First-principles data

Calculations on Hf₂FeCo (P4/mmm, No. 123) with r2SCAN yield an interband contribution to ε2 at 0.5 eV of 19, an interband contribution to ε2 at 0.75 eV of 15, an interband contribution to ε2 at 1 eV of 16, an interband contribution to ε2 at 1.25 eV of 15, an interband contribution to ε2 at 1.5 eV of 15 and an interband contribution to ε2 at 2 eV of 16. With r2SCAN, we obtain for RbPbCo2Cl8 (R-3) a ⟨μ_spin(Co)⟩ including induced moments of 3.49 μB. Calculations on rock salt KH with r2SCAN yield a Pugh ratio (K/G) of 1.30, a longitudinal elastic wave velocity (vl) of 4.47 km s⁻¹, a transverse wave speed cT of 2.76 km s⁻¹, an average elastic wave velocity vm of 3.04 km s⁻¹, a Debye characteristic temperature of 320 K and a lower limit of lattice thermal conductivity of 0.69 W m⁻¹ K⁻¹. Calculations on Cu₂MgO₄ (I4₁/a, No. 88) with r2SCAN yield an in-plane (ab) electron effective mass of 1.5 m_e and an electron m* (∥ c) of 4.2 m_e. With r2SCAN shifted to the HSE06 gap+SOC, we obtain for K5I4Cl (Immm) a direct absorption onset at α = 1 μm⁻¹ of 4.80 eV, a theoretical onset–gap separation (E_onset − E_gap) of 0.09 eV, a direct absorption onset at α = 10 μm⁻¹ of 5.87 eV, a direct absorption coefficient at 589 nm of 0.00 per μm and an ideal solar cell efficiency for a 0.5 μm thick absorber with direct absorption only of 0.0 %. Calculations on CsRbK₂Sb₂O₅ (Cm, No. 8) with r2SCAN shifted to the HSE06 gap yield a principal refractive index at 589 nm (16° from a) of 1.77, a nb(589 nm) of 1.85 and a n at 589 nm along the indicatrix axis 25° from the crystallographic c axis of 1.86. Calculations on C₁₃H₁₂ClNO (P2₁, No. 4) with r2SCAN+rVV10 yield an effective mass of electrons of 3.30 m_e. Calculations on HfV₂ (I4₁22, No. 98) with r2SCAN yield a first-neighbor distance r(V–V) of 2.52 Å and a minimum Hf–V interatomic distance of 2.92 Å.